r2SCAN meta-GGA predicts that Ca₂Ir₄AlSi₃ (space group P4̄m2, No. 115) has a formation energy of -0.98 eV per atom. r2SCAN meta-GGA gives Sc₂RhIrIn₄ (space group Amm2, No. 38) a formation energy of -0.60 eV per atom. r2SCAN meta-GGA gives BaMgCuAs₂ (space group I4̄m2, No. 119) a formation energy of -0.81 eV per atom. r2SCAN meta-GGA predicts that La₃Ga (space group P6₃/mmc, No. 194) has a formation energy of -0.35 eV per atom. r2SCAN meta-GGA gives Hf₂ZrMn₉ (space group R3̄m, No. 166) a formation energy of -0.09 eV per atom. r2SCAN meta-GGA predicts that Cu₂MgAlSe₄ (space group I4̄2m, No. 121) has a formation energy of -0.77 eV per atom. r2SCAN+U+rVV10 predicts that Rb₂NiBr₂Cl₂ (space group Cmmm, No. 65) has a formation energy of -1.46 eV per atom. r2SCAN meta-GGA predicts that Hf₄Rh₃Zn (space group I4/mmm, No. 139) has a formation energy of -0.70 eV per atom. r2SCAN meta-GGA gives Ba₅Sr₂Ta₃O₁₅ (space group I4, No. 79) a formation energy of -3.17 eV per atom. r2SCAN meta-GGA predicts that Ag₅Pb₂O₆ (space group P3̄1m, No. 162) has a formation energy of -0.57 eV per atom. r2SCAN meta-GGA gives Na₃TiF₇ (space group Cm, No. 8) a formation energy of -3.33 eV per atom. r2SCAN meta-GGA gives Tl₂BaZnF₆ (space group R3̄, No. 148) a formation energy of -2.75 eV per atom. r2SCAN meta-GGA gives ZrVAs (space group Pnma, No. 62) a formation energy of -0.97 eV per atom. r2SCAN+rVV10 gives Star-of-David 1T-tantalum diselenide (space group P1̄, No. 2) a formation energy of -0.93 eV per atom. r2SCAN meta-GGA gives BaPr₂In₂O₇ (space group P4₂/mnm, No. 136) a formation energy of -2.76 eV per atom. r2SCAN meta-GGA predicts that Ti4AgIn3 (space group I4/mmm) has a formation energy of -0.22 eV per atom. r2SCAN meta-GGA gives Mg₂Pt₂Al (space group C2/c, No. 15) a formation energy of -0.88 eV per atom. r2SCAN+rVV10 predicts that UOSeI (space group R3m, No. 160) has a formation energy of -1.95 eV per atom. r2SCAN+rVV10 predicts that C₁₃H₁₁NO₅S (space group P1̄, No. 2) has a formation energy of -0.28 eV per atom. r2SCAN meta-GGA gives Sr2PdAl3 (space group R-3m) a formation energy of -0.43 eV per atom. r2SCAN meta-GGA predicts that Cu6AuGe2 (space group Immm) has a formation energy of 0.10 eV per atom. r2SCAN+rVV10 gives CH₁₄CoN₁₁O₇ (space group I4₁md, No. 109) a formation energy of -0.40 eV per atom. r2SCAN meta-GGA gives Sc6ZnP2 (space group P-62m) a formation energy of -0.82 eV per atom. r2SCAN meta-GGA predicts that CaNbF₆ (space group P1̄, No. 2) has a formation energy of -3.62 eV per atom.